Task: estimate the PBEsol result for Ge3C (P3m1).
Answer: DOS within ~0.2 eV of EF 0.201 states/eV per atom

Q: What does PBE give for the (110) surface of TaNbW3 (I4mm) (4.6 Å film)?
A: The DOS within ~0.2 eV of EF is 1.400 states/eV per atom.

Task: estimate the PBE result for the Cu2Pt(100) surface (C2/m) (d_slab = 7.9 Å) (remark: doubtful).
Answer: DOS within ~0.2 eV of EF 0.550 states/eV per atom

Task: estimate the r2SCAN result for a (10-10) slab of CoRe3 (thickness of about 9 Å, with substitution of the outermost Re by Mo).
Answer: DOS within ~0.2 eV of EF 1.164 states/eV per atom

Q: What does PBEsol give for Cu (Fm-3m)?
A: The DOS within ~0.2 eV of EF is 0.299 states/eV per atom and the average Fermi velocity is 10.85 10⁵ m/s.

Task: estimate the PBE result for ordered NiGe0.5Si0.5 (P21/m).
Answer: DOS within ~0.2 eV of EF 0.314 states/eV per atom

Q: What does LDA give for the Ru3Mo(0001) surface (P63/mmc) (d_slab = 10.7 Å)?
A: The DOS within ~0.2 eV of EF is 0.933 states/eV per atom.

Task: estimate the PBE result for the ordered PdGe0.5Si0.5(010) surface (Pmc21) (d_slab = 6.2 Å).
Answer: DOS within ~0.2 eV of EF 0.465 states/eV per atom

Q: What does r2SCAN give for a (10-10) slab of palladium ditelluride (thickness of about 11 Å, with substitution of the outermost Te by Se)?
A: The DOS within ~0.2 eV of EF is 0.468 states/eV per atom.

Q: What does PBE+D3(BJ) give for a 2D sheet of B2S2Te (P-3m1) (1-layer-thick film) (remark: doubtful: differences from other cells or methods may come from unequal k-meshes, smearings or other settings)?
A: The DOS within ~0.2 eV of EF is 0.327 states/eV per atom.

Task: estimate the vdW-DF-C09 result for the (001) surface of NiAu (C2/m) (4.3 Å film).
Answer: DOS within ~0.2 eV of EF 1.532 states/eV per atom, near-EF spin polarization -71.61 % and highest spin magnetic moment among all atomic sites 0.556 μB

Task: estimate the PBEsol result for the NbTiSi4(110) surface (F222) (d_slab = 6.2 Å).
Answer: DOS within ~0.2 eV of EF 0.634 states/eV per atom